crystal, system, method, remark, "O 1s binding energy (referenced to the vacuum level of the adsorbate-free surface, calibrated to one measured line) [eV]", E_B(O 1s) − E_B(substrate O 1s) [eV], initial-state contribution to the O 1s core-level shift relative to the substrate peak [eV], final-state (screening) contribution to the O 1s binding energy shift from the substrate line [eV]
(-111)-oriented monoclinic HfO2 after surface hydroxylation (2.3 × 10¹⁴ terminal and 2.3 × 10¹⁴ bridging OH groups/cm²), "O atom (bonded to C) of intact adsorbed RuCpEt(CO)2, adsorbed at an areal density of 0.76/nm²", r2SCAN ΔSCF on r2SCAN+rVV10 geometries, "its lab check passed, but had no case like this", 538.81, 3.61, 2.69, 0.92